C occupying one Si site near the interface between (112̄0)-oriented 4H-SiC and its SiO₂ overlayer (2.3 Å into the 4H-SiC from interface 1) was studied in HISS (remark: one site in one model; the same calculation in HSE06 missed its lab check), where its position of the +1/0 charge transition level relative to the valence-band maximum of 4H-SiC equals 0.00 eV.